compound  system  functional  remark  Zn 1s BE shift (initial state only) vs. mean Zn BE of the defect-free film [eV]  change in the atom's initial-state Zn 1s binding energy on introducing the defect [eV]
amorphous In-Zn-O with In:Zn = 1:1  Zn atom (with a share of the trapped electrons; neighbours O at 1.95, 1.97 and 2.01 Å; nearest metal In at 2.65 Å; 4.96 Å from the defect) at interstitial H (charge -1; as a hydroxyl; nearest metals Zn at 2.3 Å, In at 2.5 Å, In at 2.6 Å, In at 2.8 Å and In at 2.8 Å)  r2SCAN  not checked against measurements; a learned potential made the glass; metals trap two of the electrons, and in HSE06 such forms are almost never as stable as charge +1; includes a lasting rearrangement of the glass; without the cell's charged background, about 0.2 eV higher per unit of positive charge; with the core hole its sign may differ  0.50  0.56
InGaZnO₄ (amorphous, low density, 4.75 g/cm³)  Zn atom (bonded to 4 O; to 5 O without the defect; 2.50 Å from the defect) at an O vacancy holding two H (charge 0; as two H on metals; the missing O was bonded to 2 In, 1 Ga and 1 Zn; nearest metals In at 2.0 Å, Ga at 2.3 Å, In at 2.5 Å, Zn at 2.5 Å and Zn at 3.4 Å)  r2SCAN  not checked against measurements; a learned potential made the glass; with the core hole its sign may differ  0.72  0.66
amorphous multicomponent oxide with In, Ga and Zn cations in a mole ratio of 1:1:2  Zn atom (bonded to 4 O; 3.31 Å from the defect) at interstitial H (charge -1; as a hydroxyl; nearest metals Zn at 2.5 Å, Zn at 2.5 Å, Zn at 2.6 Å, Ga at 2.7 Å and In at 2.8 Å)  r2SCAN  not checked against measurements; a learned potential made the glass; metals trap two of the electrons, and in HSE06 such forms are almost never as stable as charge +1; includes a lasting rearrangement of the glass; without the cell's charged background, about 0.2 eV higher per unit of positive charge; with the core hole its sign may differ  -0.34  -0.16
amorphous In-Zn-O with In:Zn = 1:5  Zn atom (bonded to 5 O; 3.91 Å from the defect) at an O vacancy (charge 0; the missing O was bonded to 4 Zn; nearest metals Zn at 1.5 Å, Zn at 1.8 Å, Zn at 2.0 Å, Zn at 2.4 Å and Zn at 3.2 Å)  r2SCAN  not checked against measurements; a learned potential made the glass; with the core hole its sign may differ  -0.16  0.03
amorphous multicomponent oxide with In, Ga and Zn cations in a mole ratio of 1:3:2  Zn atom (bonded to 4 O; 2.82 Å from the defect) at interstitial H (charge +1; as a hydroxyl; nearest metals Zn at 2.4 Å, Zn at 2.5 Å, In at 2.6 Å, Ga at 2.6 Å and In at 2.7 Å)  r2SCAN  not checked against measurements; a learned potential made the glass; without the cell's charged background, about 0.2 eV higher per unit of positive charge; with the core hole its sign may differ  -0.29  -0.06
amorphous multicomponent oxide with In, Ga and Zn cations in a mole ratio of 1:2:1  Zn atom (bonded to 3 O and 1 H; to 4 O without the defect; 1.71 Å from the defect) at an O vacancy holding one H (charge +1; as H on metal; the missing O was bonded to 1 Ga and 3 Zn; nearest metals Zn at 1.7 Å, Zn at 1.9 Å, Zn at 2.1 Å, Ga at 2.7 Å and In at 3.5 Å)  r2SCAN  not checked against measurements; a learned potential made the glass; without the cell's charged background, about 0.2 eV higher per unit of positive charge; with the core hole its sign may differ  0.36  0.58
amorphous In-Ga-Zn oxide (In:Ga:Zn = 3:1:2)  Zn atom (neighbours O at 1.94, 1.97 and 2.00 Å; H at 1.63 Å; nearest metal Zn at 2.83 Å; 1.63 Å from the defect) at interstitial H (charge -1; as H on metal; nearest metals Zn at 1.6 Å, In at 2.1 Å, Zn at 2.6 Å, Zn at 2.7 Å and Zn at 3.1 Å)  r2SCAN  not checked against measurements; a learned potential made the glass; usually not the lowest form at this charge; without the cell's charged background, about 0.2 eV higher per unit of positive charge; with the core hole its sign may differ  0.24  0.13
amorphous Ga-Zn oxide (Ga:Zn = 1:2)  Zn atom (bonded to 4 O; 3.60 Å from the defect) at interstitial H (charge +1; as a hydroxyl; nearest metals Zn at 2.5 Å, Zn at 2.5 Å, Zn at 2.5 Å, Zn at 2.9 Å and Ga at 2.9 Å)  r2SCAN  not checked against measurements; a learned potential made the glass; without the cell's charged background, about 0.2 eV higher per unit of positive charge; with the core hole its sign may differ  0.24  -0.05